Simulation summary

monoclinic EuSbO4 (P21/c)
functional: r²SCAN
remark: the magnetic order is undecided
net magnetic moment μ: 1.0 μ_B/atom

tetragonal TiZrO4 (I-4m2)
functional: r²SCAN
net magnetic moment μ: 0.0 μ_B/atom

hexagonal Ba3BO3P (P63/mmc)
functional: PBE
net magnetic moment μ: 0.0 μ_B/atom

orthorhombic UThFe2O6 (Pmc21)
functional: r2SCAN+U
net magnetic moment μ: 0.2 μ_B/atom

tetragonal FeSrO2F (P4/mmm)
functional: r2SCAN+U
net magnetic moment μ: 0.0 μ_B/atom

MgB2C4 (Cmcm)
functional: r²SCAN
net magnetic moment μ: 0.0 μ_B/atom

hexagonal AlPdHf (P-62m)
functional: r²SCAN
net magnetic moment μ: 0.0 μ_B/atom

rhombohedral Nb4ThC5 (R-3m)
functional: r²SCAN
net magnetic moment μ: 0.0 μ_B/atom

hexagonal Zn2Pt3Sr (P6/mmm)
functional: r²SCAN
net magnetic moment μ: 0.0 μ_B/atom

β-ReCl4 (P2/c)
functional: r²SCAN
net magnetic moment μ: 0.0 μ_B/atom

rhombohedral CrMn3AgSe5 (R3m)
functional: r²SCAN
net magnetic moment μ: 0.0 μ_B/atom

monoclinic Re3Ta2Si4 (P21/c)
functional: r²SCAN
net magnetic moment μ: 0.0 μ_B/atom

RbVO2 (I-42d)
functional: PBE
net magnetic moment μ: 0.5 μ_B/atom

rock-salt PbSe (Fm-3m)
functional: PBE
net magnetic moment μ: 0.0 μ_B/atom

orthorhombic FeOF (Pmmn)
functional: r2SCAN+rVV10
net magnetic moment μ: 0.0 μ_B/atom

trigonal BeSb2 (P-3m1)
functional: r²SCAN
net magnetic moment μ: 0.0 μ_B/atom

alpha-Li2O
functional: PBE
net magnetic moment μ: 0.0 μ_B/atom

tetragonal PdSc2Si2 (P4/mbm)
functional: r²SCAN
net magnetic moment μ: 0.0 μ_B/atom

rhombohedral ScNdN2 (R-3m)
functional: PBE
remark: 4f moments left out
net magnetic moment μ: 0.0 μ_B/atom

tetragonal SnRh3 (I4/mmm)
functional: PBE
net magnetic moment μ: 0.0 μ_B/atom

hexagonal CoCa6P4 (P63mc)
functional: r²SCAN
net magnetic moment μ: 0.1 μ_B/atom

tetragonal CeNaSi2N4 (I-4)
functional: PBE
net magnetic moment μ: 0.1 μ_B/atom

rhombohedral FeV3Zr2 (R-3m)
functional: PBE
net magnetic moment μ: 0.0 μ_B/atom

cubic Laves phase Co2Ti
functional: r²SCAN
net magnetic moment μ: 0.7 μ_B/atom

rhombohedral PdCoLiF6 (R3)
functional: PBE
net magnetic moment μ: 0.2 μ_B/atom

tetragonal ArCuSe (P4/nmm)
functional: r2SCAN+D4
net magnetic moment μ: 0.0 μ_B/atom

tetragonal Mo4WB3 (I4/mcm)
functional: PBE
net magnetic moment μ: 0.0 μ_B/atom

monoclinic CuCsCl3 (P21/c)
functional: r2SCAN+rVV10
net magnetic moment μ: 0.0 μ_B/atom

Hg2Au7I11 (C2)
functional: PBE
net magnetic moment μ: 0.0 μ_B/atom

hexagonal Lu2CTe (P63/mmc)
functional: r²SCAN
net magnetic moment μ: 0.0 μ_B/atom

orthorhombic OsYP (Pnma)
functional: r²SCAN
net magnetic moment μ: 0.0 μ_B/atom

triclinic CsSb2BSe5 (P-1)
functional: r2SCAN+rVV10
net magnetic moment μ: 0.0 μ_B/atom